Simulation summary

r2SCAN+rVV10 gives a Ni-on-In substitution (site 2 of 2) in gamma-indium monoselenide (sublattice concentration 1/14) (remark: doubtful: the moment doesn't fit the electron count, so bands are partly filled on this k-mesh) a net magnetic moment of the simulation cell (spin only) of 1.25 μ_B and a largest local magnetic moment (spin contribution) of 0.959 μ_B.